DFT results

Task: estimate the ωB97M-V//PBE0-D3(BJ) result for the gas-phase reaction SO2Cl2 → SO2Cl + Cl (remark: not checked against measurements).
Answer: bond dissociation energy at 298 K (as an enthalpy) 253.0 kJ/mol, ΔG_rxn at 298 K and 1 bar 208 kJ/mol, ΔG_rxn at 500 K and 1 bar 177 kJ/mol and ΔG_rxn at 700 K and 1 bar 147 kJ/mol

Task: estimate the RPBE ΔSCF on r2SCAN+rVV10 geometries result for a surface Al atom (bonded to 6 Ru and 3 Al, and to 2 C and Co of the adsorbate; 0.2 Å below the adsorbate-free surface's top heavy atom) beside intact adsorbed dicobalt hexacarbonyl tert-butylacetylene on clean RuAl(110) surface (adsorbed at an areal density of 1.00/nm²) (remark: its lab check passed, but had no case like this; its calibration, in a metal, may not carry over; at best metastable, as a reacted form is lower).
Answer: Al 2p3/2 XPS peak position on a Fermi-referenced binding-energy scale calibrated with one measured line 72.37 eV

Q: What does r2SCAN on r2SCAN+rVV10 geometries give for intact adsorbed SiH2Cl2 on bare Mo(110) slab (adsorbed at an areal density of 0.89/nm²) (remark: at best metastable, as a reacted form is lower)?
A: The post-adsorption work function φ is 4.84 eV.

Task: estimate the r2SCAN molecular dynamics result for a recoiling O atom in Al2O3 (corundum structure, bonded to 4 Al, 190-atom cell at 0 K, kicked about 3° off the line of one of its bonds, away from that neighbour, 45° from pointing at a bonded neighbour, 60° from the c axis, on a line that passes 1.0 Å from the O atom 4.5 Å ahead, one trajectory after a recoil of 35.7 eV).
Answer: PKA displacement magnitude Δr(t = 2.71 fs) 0.55 Å, PKA displacement magnitude Δr(t = 3.81 fs) 0.77 Å, PKA displacement magnitude Δr(t = 5.52 fs) 1.08 Å, PKA displacement magnitude Δr(t = 8.69 fs) 1.56 Å, PKA displacement magnitude Δr(t = 12.51 fs) 2.07 Å and PKA displacement magnitude Δr(t = 18.45 fs) 2.83 Å

Q: What does TASK give for Ga on Hf's site near the interface of amorphous HfO2 on amorphous InGaZn4O7 (3.8 Å into the amorphous HfO2 from interface 1, at a site bonded to 7 O) (remark: one site in one model; includes a wider rearrangement of the stack; not converged with the cell's size; its depth differs with its charge; the same calculation in HSE06 missed its lab check)?
A: The U_eff (q = 0) is -0.78 eV.

Task: estimate the r2SCAN on PBEsol geometries result for amorphous Co₃₅Al₆₅ (a-Co₃₅Al₆₅) (from a melt-quench simulation) (remark: a learned potential made the glass).
Answer: rough Co-derived fraction of the atom-projected DOS at the Fermi level 91 % and rough Al-derived fraction of the atom-projected DOS at the Fermi level 9 %

Task: estimate the transition-state theory on rev-vdW-DF2//r2SCAN+rVV10 result for H2O adsorbed on a full inhibitor layer of 2,2,6,6-tetramethyl-3,5-heptanedione (enol) (bound by Hthd → C11H19O2* + ½ H2; 1.3 per nm²) on W(110) (clean surface) (1.48 nm² surface unit cell, gas-phase pressure of 10 Pa) (remark: r2SCAN+rVV10 missed its lab check on layers' densities and losses).
Answer: log10 θeq of the intact molecule at 250 °C, neglecting reactions -6.5

Q: What does optB88-vdW//rev-vdW-DF2 give for NHNH on Mo/N-terminated β-Mo₂N(001) (remark: the same calculation in rev-vdW-DF2 missed its lab check)?
A: The Ead (negative = bound) is -3.58 eV and the E_form using NH₃ gas and H₂ gas as references is -0.40 eV.

Q: What does r2SCAN+rVV10 give for a slab model of the tetragonal Hf₀.₅Zr₀.₅O₂ (112) surface (P42/nmc, free-standing, 8 cation layers) (indices based on a 3.6 × 3.6 × 5.2 Å unit cell, alternating Hf/Zr layers, 2 substitution(s) of 2 F for one O per 37 Å² on each side) (remark: not checked against measurements)?
A: The σ_surf along the 5.06 Å cell vector (tension-positive convention) is -1.19 N/m, the in-plane surface stress normal to the 5.06 Å lattice vector (positive = tensile) is -0.41 N/m and the absolute value of the shear surface stress τxy with x parallel to the 5.06 Å lattice vector is 0.05 N/m.

Q: What does PBEsol ΔSCF on r2SCAN+rVV10 geometries give for a surface O atom (bonded to H and Si, and to Hf of the adsorbate; level with the adsorbate-free surface's top heavy atom) beside the adsorbed product of the step O-Hf(NEtMe)3* + MeNH2 → O-Hf(NHMe)(NEtMe)2* + HNEtMe (earlier: Hf(NEtMe)4 binds at O-H and loses NEtMe as HNEtMe) on α-cristobalite SiO₂(101) surface with 4.9 single silanol groups per nm² (adsorbed at an areal density of 0.61/nm²) (remark: its lab check passed, but had no case like this; the product may have lower forms)?
A: The O 1s binding energy (referenced to the vacuum level of the adsorbate-free surface, calibrated to one measured line) is 538.85 eV and the ΔBE(O 1s) vs. the substrate peak is 0.91 eV.

Q: What does LAK on r2SCAN geometries give for an O atom (bonded to 2 In, 1 Ga and 1 Zn; 3.51 Å from the defect) at an O vacancy (charge +2; the missing O was bonded to 1 Ga and 3 Zn; nearest metals Zn at 2.1 Å, Zn at 2.4 Å, Ga at 2.5 Å, Ga at 2.9 Å and Zn at 3.2 Å) in amorphous InGaZnO_x (In/Ga/Zn molar ratio 1/3/6) (remark: such values missed their lab check; a learned potential made the glass; the structure isn't a minimum in HSE06; includes a lasting rearrangement of the glass)?
A: The ¹⁷O C_Q is -1.91 MHz.

Task: estimate the PBEsol result for Cu migration by the vacancy mechanism in α-Ti (space group P63/mmc) (path: the lowest for long-range travel within one plane, on Ti's site, paired with a vacancy of Ti) (remark: a rival form or path lies close; this method missed its lab check).
Answer: volume of migration, defined as +∂Em/∂p 2.3 Å^3, strain derivative of the migration barrier for biaxial strain in the (001) plane (tensile positive) -60 meV/%, minimum strain derivative of the migration barrier over orientations, uniaxial stress along [100] (tensile strain positive) -44 meV/% and max. dE_m/dε over orientations (uniaxial stress ∥ [100], tensile ε > 0) 36 meV/%